{"compound": "cesium borohydride", "space_group": "F-43m", "method": "r²SCAN", "formation energy [eV/atom]": -0.46, "lab value": "CsBH4 (face-centred cubic, Fm-3m): formation enthalpy -63 kcal/mol (298 K)"}
{"compound": "FeScTaO5", "space_group": "Cmc2_1", "method": "r²SCAN+U", "formation energy [eV/atom]": -3.01}
{"compound": "SnMo2O6", "space_group": "P4_2/mnm", "method": "r²SCAN+U+rVV10", "formation energy [eV/atom]": -2.02}
{"compound": "Hg4SiO4", "space_group": "C2/c", "method": "r²SCAN+rVV10", "formation energy [eV/atom]": -1.22}
{"compound": "NiHfO3", "space_group": "R-3", "method": "r²SCAN+U", "formation energy [eV/atom]": -2.72}
{"compound": "Sc3InN4", "space_group": "P4/nmm", "method": "r²SCAN", "formation energy [eV/atom]": -1.61}
{"compound": "Y2Te2S", "space_group": "C2/m", "method": "r²SCAN+rVV10", "formation energy [eV/atom]": -1.92}
{"compound": "HgNbSe3", "space_group": "C2", "method": "r²SCAN+rVV10", "formation energy [eV/atom]": -0.63}
{"compound": "Pt2In2Te5", "space_group": "I4/mmm", "method": "r²SCAN+rVV10", "formation energy [eV/atom]": -0.12}
{"compound": "Ba3Sn3Bi4", "space_group": "Cmmm", "method": "r²SCAN", "formation energy [eV/atom]": -0.56}
{"compound": "Cu4I3Br", "space_group": "Pm", "method": "r²SCAN", "formation energy [eV/atom]": -0.24}
{"compound": "La2VTe4", "space_group": "P2_1/m", "method": "r²SCAN+rVV10", "formation energy [eV/atom]": -1.48}
{"compound": "Sc3MoN5", "space_group": "C2/m", "method": "r²SCAN", "formation energy [eV/atom]": -1.53}
{"compound": "In2AlO4", "space_group": "P6_3/mmc", "method": "r²SCAN", "formation energy [eV/atom]": -1.96}
{"compound": "YMoAlC", "space_group": "Amm2", "method": "r²SCAN", "formation energy [eV/atom]": -0.41}
{"compound": "InZrSbO6", "space_group": "P2_1", "method": "r²SCAN+rVV10", "formation energy [eV/atom]": -2.43}
{"compound": "KOsBeH7", "space_group": "P6_3mc", "method": "r²SCAN", "formation energy [eV/atom]": -0.10}
{"compound": "TaCoB", "space_group": "P-62m", "method": "r²SCAN", "formation energy [eV/atom]": -0.61}
{"compound": "PdHf2O6", "space_group": "Pnma", "method": "HSE06", "formation energy [eV/atom]": -2.48}
{"compound": "Ba2Mn2Zn2As2Te3", "space_group": "I-4m2", "method": "r²SCAN+rVV10", "formation energy [eV/atom]": -0.99}
{"compound": "ScTh3P2O3N", "space_group": "P2_1/m", "method": "r²SCAN", "formation energy [eV/atom]": -2.87}
{"compound": "1T'''-molybdenum disulfide", "method": "r²SCAN+rVV10", "formation energy [eV/atom]": -0.79, "lab value": "MoS2 (P63/mmc): formation enthalpy -276.01 kJ/mol (298 K)"}
{"compound": "LiV6O15", "space_group": "Cm", "method": "r²SCAN", "formation energy [eV/atom]": -2.50}
{"compound": "MoNSeO7", "space_group": "P2_1/c", "method": "r²SCAN+rVV10", "formation energy [eV/atom]": -1.11}